Simulation summary

When Fe₂OF₄·4H₂O in Immm is calculated with r2SCAN+U+rVV10, the volume is 10.1 Å³ per atom. When Mo₂Cr₄Mn₅ in R3̄m is calculated with GGA-PBEsol, the volume is 11.6 Å³ per atom. We ran r²SCAN on Sr2GdOsO6 in C2/m and found that its volume is 14.1 Å³ per atom. We ran GGA-PBE on K₃Cu₃As₂ in R3̄m and found that its volume is 25.4 Å³ per atom.